Crystal  Symmetry  Theory  Result
copper zinc indium sulfide (CuZn₃InS₅)  P1  r2SCAN meta-GGA  effective mass of electrons 0.20 m₀
CrPuB₂O₆  R3̄  r²SCAN+U shifted to the HSE06 gap  static index of refraction (electronic only) 1.90; high-frequency dielectric constant 3.61; n(589 nm) 1.94; double refraction at long wavelengths 0.047; birefringence (λ = 589 nm) 0.048; Abbe value 29
intermetallic Hf₂Pd₅Pt  Pbam  r2SCAN meta-GGA  interband imaginary permittivity ε″ at 3 eV 30; interband imaginary permittivity ε″ at 5 eV 8.9
actinium americium boride (AcAmB₁₂)  P4/mmm  r2SCAN meta-GGA  density of states at the Fermi level with spin-orbit coupling 0.12 per eV per atom
BaIn2As2  P2/m  r²SCAN+rVV10  electron m* at 6° relative to the c axis 0.28 m₀; me* perpendicular to that axis 0.10 m₀
InOF  P4₁2₁2  r²SCAN shifted to the HSE06 gap  photon energy hν at the 1 per micron onset of direct absorption 3.73 eV; calculated absorption onset relative to the band gap 0.53 eV; photon energy hν at the 10 per micron onset of direct absorption 5.10 eV; optical absorption coefficient for vertical transitions at a wavelength of 589 nm 0.00 per μm; ideal solar cell efficiency for a 0.5 μm thick absorber with direct absorption only 0.4 %
intermetallic ScPd₆Cu  P4/mmm  r2SCAN meta-GGA  ε′(633 nm) 2.5; Im(ε) at 633 nm 19
intermetallic Ca₂AuZn₅  Cmcm  r2SCAN meta-GGA  atomic volume 19.6 Å^3/atom
MgNiSiO4  Pnma  r²SCAN+U  nearest-neighbour bond length d(Si–O) 1.62 angstrom; nearest-neighbour bond length d(Mg–O) 2.05 angstrom; nearest-neighbour bond length d(Ni–O) 2.07 angstrom
molybdenum chromium phosphide (MoCrP)  Pnma  r2SCAN meta-GGA  magnetic moment 0.00 μB/atom
Zr₂PTe  P6₃/mmc  r2SCAN meta-GGA  electric field gradient (EFG) Vzz at tellurium nuclei 5.28 ×10²¹ V/m²; quadrupole asymmetry parameter for tellurium 0.00
RhRb₄SbBr₁₂  P4/mmm  r²SCAN+rVV10  nearest-neighbour bond length d(Rh–Br) 2.50 angstrom; nearest-neighbour bond length d(Sb–Br) 2.59 angstrom; nearest-neighbour bond length d(Rb–Br) 3.53 angstrom
samarium ruthenium germanide (Sm₃Ru₂Ge₄)  C2/m  r2SCAN meta-GGA  bulk modulus B0 105 GPa
rubidium actinium neptunium selenide (Rb₂AcNpSe₄)  P2/m  r²SCAN+rVV10  nearest-neighbour bond length d(Np–Se) 2.98 angstrom; nearest-neighbour bond length d(Ac–Se) 3.10 angstrom; nearest-neighbour bond length d(Rb–Se) 3.42 angstrom
intermetallic Nb₃Ru₄Zn  P4/mmm  r2SCAN meta-GGA  formation energy from the elements -0.35 eV/atom
intermetallic Nb₂Pd₄Pt  C2/m  r2SCAN meta-GGA  electric field gradient (EFG) Vzz at niobium nuclei 1.22 ×10²¹ V/m²; quadrupole asymmetry parameter for niobium 0.44; Nb quadrupolar coupling magnitude 9.46 MHz; maximum niobium nuclear quadrupole resonance (NQR) frequency 1.55 MHz